DFT results

PET-OMat-S (machine-learned potential) run on intermetallic NbV4Pd5 in P4/mmm finished: softest optical mode frequency at q = 0 (negative if unstable) = 54.38 cm^-1
MACE-MPA-0 (machine-learned potential) run on sodium lithium strontium phosphide Na2Li2SrP2 in R-3m finished: softest optical mode frequency at q = 0 (negative if unstable) = 93.79 cm^-1
MACE-MPA-0 (machine-learned potential) run on Mo2Co3Ag2 in R3m finished: softest optical mode frequency at q = 0 (negative if unstable) = 40.19 cm^-1
r²SCAN+D3(BJ) run on Kr in P63/mmc, -1% uniaxial deformation along [1-100] finished: softest optical mode frequency at q = 0 (negative if unstable) = 23.33 cm^-1
EAM (force field) run on intermetallic PdCoPt2 in P4/mmm finished: softest optical mode frequency at q = 0 (negative if unstable) = 113.0 cm^-1
SevenNet-0 (machine-learned potential) run on Cu2 I1 N1 in P-6m2 finished: softest optical mode frequency at q = 0 (negative if unstable) = -208.5 cm^-1
DFT-PBEsol run on ordered Ga2Te0.75Se0.25 in Amm2 finished: softest optical mode frequency at q = 0 (negative if unstable) = -53.07 cm^-1
SevenNet-0 (machine-learned potential) run on Ba2 Mg1 O6 S1 in Fm-3m finished: softest optical mode frequency at q = 0 (negative if unstable) = -333.6 cm^-1
SevenNet-0 (machine-learned potential) run on intermetallic CrAg2 in Cmcm (remark: not the ground state) finished: softest optical mode frequency at q = 0 (negative if unstable) = 83.26 cm^-1
DFT-PBEsol run on Cl1 In1 Sb2 Se4 in C2/m finished: softest optical mode frequency at q = 0 (negative if unstable) = 38.89 cm^-1
PET-OMat-S (machine-learned potential) run on As2 Bi1 Cs1 Mg3 Zn1 in Pmm2 finished: softest optical mode frequency at q = 0 (negative if unstable) = 26.64 cm^-1
MACE-MPA-0 (machine-learned potential) run on intermetallic YCo2Mg3 in P6/mmm finished: softest optical mode frequency at q = 0 (negative if unstable) = 35.23 cm^-1
DFT (r2SCAN) run on sodium cadmium bromide NaCdBr3 in R-3 finished: softest optical mode frequency at q = 0 (negative if unstable) = 49.92 cm^-1
DFT (LDA) run on L21 VFe2Al finished: softest optical mode frequency at q = 0 (negative if unstable) = 242.5 cm^-1
DFT-PBEsol run on cesium sodium mercury antimonide Cs2Na2HgSb2 in R-3m finished: softest optical mode frequency at q = 0 (negative if unstable) = 19.01 cm^-1
PET-MAD-S 1.6 (machine-learned potential) run on barium hafnium selenide Ba4Hf3Se10 in I4/mmm finished: softest optical mode frequency at q = 0 (negative if unstable) = 11.74 cm^-1
PET-OMat-S (machine-learned potential) run on Hg4 S4 Se1 Zn1 in P1 finished: softest optical mode frequency at q = 0 (negative if unstable) = 27.35 cm^-1
rVV10 run on C14H10 in P21, at 1 GPa finished: softest optical mode frequency at q = 0 (negative if unstable) = 42.22 cm^-1
SevenNet-l3i5 (machine-learned potential) run on intermetallic IrAgCoCu in P3m1 finished: softest optical mode frequency at q = 0 (negative if unstable) = 52.45 cm^-1
DFT (r2SCAN) run on B4NP2As in Pm finished: softest optical mode frequency at q = 0 (negative if unstable) = 155.0 cm^-1
vdW-DF2 run on lead tin sulfide PbSn2S3 in P-3m1 finished: softest optical mode frequency at q = 0 (negative if unstable) = -57.79 cm^-1
rVV10 run on C5H10N2NiO8 in P-1 finished: softest optical mode frequency at q = 0 (negative if unstable) = 48.38 cm^-1
DFT (LDA) run on BaYSe2Cl in P4/mmm finished: softest optical mode frequency at q = 0 (negative if unstable) = -59.85 cm^-1
PET-OMat-S (machine-learned potential) run on cubic Laves phase YCo2 in Fd-3m finished: softest optical mode frequency at q = 0 (negative if unstable) = 114.3 cm^-1
hybrid DFT (HSE06) run on intermetallic NbCoNi in Cmcm finished: softest optical mode frequency at q = 0 (negative if unstable) = 126.6 cm^-1
DFT-PBEsol run on tantalum iron arsenide TaFeAs in P-62m finished: softest optical mode frequency at q = 0 (negative if unstable) = 87.59 cm^-1
DFT-PBEsol run on B2 C1 Rh2 Y1 in I4/mmm finished: softest optical mode frequency at q = 0 (negative if unstable) = 107.1 cm^-1
PET-OMAD-S (machine-learned potential) run on magnesium scandium platinum germanide MgScPt4Ge2 in Amm2 finished: softest optical mode frequency at q = 0 (negative if unstable) = 63.83 cm^-1
MACE-MPA-0 (machine-learned potential) run on As1 N3 Zn2 in Cmc21 finished: softest optical mode frequency at q = 0 (negative if unstable) = 110.0 cm^-1
DFT-PBEsol run on SrRh2S6 in P-31m finished: softest optical mode frequency at q = 0 (negative if unstable) = -74.89 cm^-1
PET-OMat-S (machine-learned potential) run on VMoPt14 in Imm2 finished: softest optical mode frequency at q = 0 (negative if unstable) = 36.47 cm^-1
PET-MAD-S 1.6 (machine-learned potential) run on Y3Ga7 in Cmmm finished: softest optical mode frequency at q = 0 (negative if unstable) = 29.23 cm^-1